Computed values

We ran r2SCAN+rVV10 on an unsupported 6-cation-layer HfO2 (111) slab cleaved from the monoclinic P21/c phase (bare, doped with 2 Y for Hf and 1 O vacancy per 49 Å² cell, dopants in the second cation layer) (remark: not checked against measurements) and found that its site-averaged yttrium effective coordination number is 6.5, its average bond length around yttrium is 2.285 Å, its mean net atomic charge of Y from Bader analysis is 2.25 e, its shortest interatomic distance d(Y–Y) is 3.51 Å, its minimum distance between Y and the oxygen vacancy is 3.51 Å and its bond-vector change averaged over bonds far from the dopants is 0.03 Å.